{"formula": "Nb7AlB6", "sg": "P-1", "case": "far pair", "xc": "PBEsol", "density of states within about 0.4 eV of the Fermi level [states/eV per atom]": 0.259}